Simulation summary

Q: What does HSE03 give for a (10-10)-oriented AsFe3 surface [P63/mmc, no. 194] (13.0 Å film)?
A: The D(E) averaged from about 0.2 eV below to about 0.2 eV above EF is 0.342 states/eV per atom, the DOS spin polarization near EF is -25.44 % and the maximum local spin moment is 3.066 μB.